{"formula": "extra S atom at an in-layer interstitial site of free-standing ML 2H-WS2 at 4% tensile biaxial strain", "xc": "dielectric-dependent range-separated hybrid r2SCAN", "remark": "the same atoms are lower as another defect; such values missed their lab check", "transition level above valence band (+1/0) [eV]": 0.33, "transition level below conduction band (+1/0) [eV]": 1.58, "transition level relative to the vacuum level (+1/0) [eV]": -5.84}